Simulation summary

With PBEsol, we obtain for BeCd2Zn5S8 (space group R3m, rhombohedral) an elastic constant C13 of 47.90 GPa, an elastic constant C33 of 145.4 GPa, an elastic constant C44 of 24.97 GPa, a Poisson's ratio (Hill average) of 0.326, a longitudinal speed of sound in a polycrystal of 5.141 km/s and a transverse speed of sound in a polycrystal of 2.614 km/s.